Calculations on hexagonal CaZn$_{5}$ (space group P6/mmm, no. 191) with phonons alone in r²SCAN, at 300 K yield a mean free path of electrons at 300 K in r2SCAN of 10.9 nm.
Calculations on trigonal Zr$_{8}$Sn$_{4}$CN$_{3}$ (space group P$\bar{3}$m1, no. 164) with phonons alone in r²SCAN, at 300 K yield a mean free path of electrons at 300 K in r2SCAN of 7.0 nm.
With phonons alone in r²SCAN, at 300 K, we obtain for orthorhombic Y$_{3}$Cu$_{4}$Si$_{4}$ (space group Immm, no. 71) a mean free path of electrons at 300 K in r2SCAN of 16.2 nm.
Calculations on Sc4ZrN4 (space group I4/m) with phonons alone in r²SCAN, at 300 K yield a mean free path of electrons at 300 K in r2SCAN of 8.7 nm.
Calculations on KCu4Se3 (space group P4/mmm) with phonons alone in r²SCAN, at 300 K yield a mean free path of electrons at 300 K in r2SCAN of 4.4 nm.
With phonons alone in r²SCAN, at 300 K, we obtain for monoclinic HfTi$_{5}$N$_{5}$ (space group C2/m, no. 12) a mean free path of electrons at 300 K in r2SCAN of 3.8 nm.
Calculations on Ti3AsN (space group Cmcm) with phonons alone in r²SCAN, at 300 K yield a mean free path of electrons at 300 K in r2SCAN of 5.0 nm.
With phonons alone in r²SCAN, at 300 K, we obtain for tetragonal TlBa$_{5}$I$_{4}$ (space group I4/m, no. 87) a mean free path of electrons at 300 K in r2SCAN of 7.1 nm.
With phonons alone in r²SCAN, at 300 K, we obtain for Ta2Mo2C3 (space group R-3m) a mean free path of electrons at 300 K in r2SCAN of 5.4 nm.
Calculations on orthorhombic La$_{2}$PdCu$_{3}$ (space group Fmmm, no. 69) with phonons alone in r²SCAN, at 300 K yield a mean free path of electrons at 300 K in r2SCAN of 4.2 nm.
With phonons alone in r²SCAN, at 300 K, we obtain for C15 ScAl$_{2}$ a mean free path of electrons at 300 K in r2SCAN of 9.5 nm.
Calculations on orthorhombic Hf$_{3}$SnC (space group Cmcm, no. 63) with phonons alone in r²SCAN, at 300 K yield a mean free path of electrons at 300 K in r2SCAN of 6.2 nm.